First-principles data

When CdIn₂F₄ [I4/mmm, no. 139] is calculated with r²SCAN, the electron effective mass m* is 0.49 m_0.
When AlBN₂ [P3m1, no. 156] is calculated with GGA-PBEsol, the directionally averaged hole effective mass (harmonic mean) is 0.836 m_0.
When Mo₂WSi₆ [C222, no. 21] (-2.4% axial strain in the [001] direction) is calculated with GGA-PBE, the volume per atom is 13.4 Å³/atom.
When CoZn [P-6m2] is calculated with GGA-PBEsol (remark: without LO-TO splitting), the highest optical phonon frequency at Γ is 286 cm⁻¹.
When tungsten monophosphide (WP) [P-6m2, no. 187] is calculated with GGA-PBE, the DOS within ~0.2 eV of E_F is 0.391 states/eV per atom and the mean Fermi speed is 6.704 10⁵ m/s.
When zinc blende ZnS [F-43m, no. 216] is calculated with MS2, the computed E_g is 2.49 eV. As measured, it has a band gap of 3.84 eV (β, zincblende).
When Ga₂Hg₃Pt₃ [Pm, no. 6] is calculated with PET-OMat-S (machine-learned potential), the volume per atom is 20.9 Å³/atom.
When NaCl-type silver monochloride is calculated with GGA-PBE, the computed E_g is 0.90 eV. Measurements on AgCl (Fm-3m) find a band gap of 3.2 eV (rock-salt, 300 K, indirect).
When AsSbSeTe₂ [Imm2, no. 44] is calculated with PET-MAD-S 1.6 (machine-learned potential), the formation enthalpy is 0.09 eV/atom.
When NiCrTe₂ [P-3m1, no. 164] (-1.5% axial strain in the [11-20] direction) is calculated with SevenNet-0 (machine-learned potential), the elastic strain energy is -8.088 meV/atom and the tension-positive uniaxial stress is 2.345 GPa.
We ran PBE+D3(BJ) on CrMoO₅S [Pm, no. 6] ((001)-plane biaxial strain: -1%) and found that its unit-cell parameter a is 4.249 Å, its unit-cell parameter b is 6.133 Å, its length of lattice vector c is 5.597 Å, its density ρ is 3.186 g/cm3, its mean nearest-neighbour (NN) spacing is 1.722 Å and its d_min(S–first shell) is 1.998 Å.
We ran GGA-PBEsol on Au₂CoRh [C2/m, no. 12] and found that its DOS within ~0.2 eV of E_F is 1.248 states/eV per atom, its mean Fermi speed is 2.797 10⁵ m/s, its spin polarization near E_F is -60.26 % and its max. atomic spin moment m_s is 1.917 Bohr magnetons.